1. LaNdH6 in R-3m, -3% uniaxial strain along [11-20]: DFT (LDA) total magnetic moment per atom 0.39 μB per atom